First-principles data

r2SCAN+rVV10 run on one adsorbed N atom on an Cu(100) substrate finished: distance to the nearest Cu atom (at its lowest site) = 1.89 Å, height above the clean surface's outermost atom (at its lowest site) = 0.45 Å, Bader charge (at its lowest site) = -1.18 e, magnitude of its Hirshfeld spin moment (at its lowest site) = 0.00 μB